Task: estimate the HISS result for Mg4SnS3Se2 (space group Imm2).
Answer: electron effective mass 0.34 m_0

Task: estimate the optB88-vdW result for KLiSnS2 (space group C2/m).
Answer: electron effective mass 0.31 m_0

Task: estimate the DFT (LDA) result for BeLiP (space group P4/nmm) (ε_[001] = +0.75%, uniaxial).
Answer: electron effective mass 0.33 m_0

Q: What does DFT (LDA) give for Ca₄PBiCl₂ (space group P2/m) (remark: doubtful)?
A: The electron effective mass is 0.30 m_0.

Task: estimate the DFT-PBEsol result for InSiO₃ (space group P3̄1m).
Answer: electron effective mass 0.31 m_0

Task: estimate the mBJ result for NaCu2VSe4 (space group P-42m) (remark: doubtful).
Answer: electron effective mass 3.48 m_0

Task: estimate the DFT-r2SCAN result for ZrMg₂S₄ (space group C2/m) (remark: doubtful).
Answer: electron effective mass 0.78 m_0

Task: estimate the r2SCAN+D3(BJ) result for Hg₄MgS₅ (space group I4̄m2).
Answer: electron effective mass 0.07 m_0

Q: What does r2SCAN+D4 give for Rb₂TeSOF₄ (space group Cm)?
A: The electron effective mass is 0.95 m_0.

Q: What does TASK give for AlGa₄P₅ (space group I4̄m2) (remark: doubtful)?
A: The electron effective mass is 0.32 m_0.

Task: estimate the DFT-r2SCAN result for SrSiSO6 (space group P312).
Answer: electron effective mass 0.61 m_0

Q: What does DFT-PBEsol give for ZnCu₂I₄ (space group P4̄2m) (remark: doubtful)?
A: The electron effective mass is 0.22 m_0.

Q: What does DFT-PBEsol give for CdSr₂P₂ (space group Cmc2₁)?
A: The electron effective mass is 0.16 m_0.

Q: What does DFT-PBEsol give for ZnMgK₂As₂ (space group P4̄m2)?
A: The electron effective mass is 0.10 m_0.

Task: estimate the DFT-r2SCAN result for Zn₃AgKSO₃ (space group Cm).
Answer: electron effective mass 0.27 m_0

Q: What does DFT-r2SCAN give for Mg₄SSe₂Te (space group P4̄m2)?
A: The electron effective mass is 0.23 m_0.

Task: estimate the DFT-r2SCAN result for Zn₂CdMg₂O₅ (space group Imm2).
Answer: electron effective mass 0.28 m_0

Q: What does TASK give for strontium metasilicate (space group P2₁2₁2₁)?
A: The electron effective mass is 0.48 m_0.

Q: What does DFT-HSE06 give for Zn₆S₃SeTe₂ (space group P3m1)?
A: The electron effective mass is 0.16 m_0.

Q: What does N12 give for Sn₂VI₆ (space group C2/m)?
A: The electron effective mass is 1.61 m_0.

Task: estimate the DFT-PBEsol result for Zn₃Pb₂S₂Se₃ (space group R3m).
Answer: electron effective mass 0.69 m_0

Q: What does rVV10 give for ZnSnS₂ (space group P6₃mc)?
A: The electron effective mass is 0.33 m_0.

Q: What does DFT-PBEsol give for LaLiTe₂ (space group P3̄m1)?
A: The electron effective mass is 0.48 m_0.

Task: estimate the DFT-PBEsol result for LuIn3C6N12 (space group R3).
Answer: electron effective mass 0.93 m_0